Computed values

r2SCAN+rVV10 gives Cu3GaTe4 (R3m) a formation energy of -0.14 eV/atom.
DFT-r2SCAN gives intermetallic Ir3Zn2Ga (Cmmm) an electrons per atom (filled shells, Ir 5d) of 8.3, a band centre from the Fermi level (filled shells, Ir 5d) of -2.51 eV, an electrons per atom (filled shells, Zn 3d) of 9.9, a band centre from the Fermi level (filled shells, Zn 3d) of -6.94 eV, an electrons per atom (filled shells, Ga 4s) of 1.1 and a band centre from the Fermi level (filled shells, Ga 4s) of -7.82 eV.
DFT-r2SCAN gives intermetallic TbPtSn (P-62m) a shear modulus of 59.3 GPa, a Young's modulus of 153 GPa, a Poisson ratio of 0.29, a density of 12.1 g/cm³, a hydrostatic bulk modulus of 120 GPa and a universal anisotropy index of 0.15.
DFT-r2SCAN predicts that intermetallic Sc12Mg3Hf (P4/mmm) has a nearest neighbours (Sc–Hf) of 3.20 Å, a nearest neighbours (Sc–Sc) of 3.20 Å and a nearest neighbours (Sc–Mg) of 3.25 Å.
DFT-r2SCAN predicts that Gd6H2C3O (C2/m) has a net magnetic moment of 3.66 μB/atom.
DFT-r2SCAN predicts that intermetallic Sr2RuGa6 (P-3m1) has a resistivity times mean free path along worst axis of 27.9 ×10⁻¹⁶ Ω m².
DFT-r2SCAN gives intermetallic La6YMg2 (Fmmm) a mean Bader charge (La) of 0.25 e, a mean Bader charge (Y) of -0.15 e and a mean Bader charge (Mg) of -0.68 e.
DFT-r2SCAN predicts that CuGa2SeS3 (P1) has a resistivity times mean free path along worst axis of 51.9 ×10⁻¹⁶ Ω m² and a spin polarisation of current of -76 %.
r2SCAN+rVV10 predicts that Cs2NbI2Cl4 (I4/mmm) has a sizes of spin moments (with spin-orbit coupling, Nb) of 0.63 μB and a net spin moment (with spin-orbit coupling) of 1.00 μB per formula unit.
DFT-r2SCAN gives Y2Sc3S4 (yttrium scandium sulfide) (P-3m1) a width of hyperbolic range of 0.00 eV and a mean interband ε2 from 800 to 2500 nm of 31.
DFT-r2SCAN predicts that LaRu3Si7 (lanthanum ruthenium silicide) (R-3c) has a states at the Fermi level per eV per atom of its element (La 5d) of 0.26, a states at the Fermi level per eV per atom of its element (La 4f) of 0.070, a states at the Fermi level per eV per atom of its element (Ru 4d) of 0.37 and a states at the Fermi level per eV per atom of its element (Si 3p) of 0.20.
DFT-r2SCAN gives intermetallic Ti3VRh2 (Cmmm) a calculated band gap of 0.00 eV.
r2SCAN+rVV10 gives PbIn2F4 (I4/mmm) an electron mass (in the ab plane) of 0.23 m_e and an electron mass (along c) of 0.70 m_e.
DFT-r2SCAN gives γ-lead tetragermanate a field gradient Vzz (Pb) of 21.9 ×10²¹ V/m² and a field gradient's asymmetry (Pb) of 0.55.
DFT-r2SCAN predicts that intermetallic Cu2ZrGa (Fm-3m) has a permittivity at 633 nm (ε1) of 5.8 and a permittivity at 633 nm (ε2) of 18.
DFT-r2SCAN gives intermetallic FeRhAl2 (P4/mmm) a mean interband ε2 from 800 to 2500 nm of 42.
r2SCAN+rVV10 gives BaSn2Sb2 (barium tin antimonide) (R-3m) a volume of 34.0 Å³/atom.
DFT-r2SCAN predicts that PbPtPuO6 (lead platinum plutonium oxide) (P-31c) has a quadrupole coupling size (O) of 6.32 MHz and a highest NQR line (O) of 1.74 MHz.
DFT-r2SCAN gives intermetallic Sc2MgPd4Al (R-3m) a states at the Fermi level of 0.52 per eV per atom.
DFT-r2SCAN gives Ca2Au3Al4Si (calcium gold aluminum silicide) (P-4m2) a mean Bader charge (Ca) of 1.42 e, a mean Bader charge (Au) of -2.66 e, a mean Bader charge (Al) of 1.62 e and a mean Bader charge (Si) of -1.35 e.
DFT-r2SCAN gives Ti6GaGe (titanium gallium germanide) (P-6m2) a mean Bader basin volume (Ti) of 13.7 Å³, a mean Bader basin volume (Ga) of 22.2 Å³ and a mean Bader basin volume (Ge) of 23.7 Å³.
r2SCAN+rVV10 gives C20H10O4 (P-1) a hole mass (at 19° from b) of 3.3 m_e, a hole mass (at 20° from the normal to the bc plane) of 9.4 m_e and a hole mass (at 14° from the normal to the ab plane) of 18 m_e.
DFT-r2SCAN predicts that intermetallic Mo6RuGa (Pm-3) has a formation energy of -0.03 eV/atom.
r2SCAN+U gives SrAg3Ni4O12 (strontium silver nickel oxide) (Im-3) a mean Bader basin volume (Ag) of 12.5 Å³, a mean Bader basin volume (Sr) of 13.7 Å³, a mean Bader basin volume (Ni) of 7.3 Å³ and a mean Bader basin volume (O) of 10.2 Å³.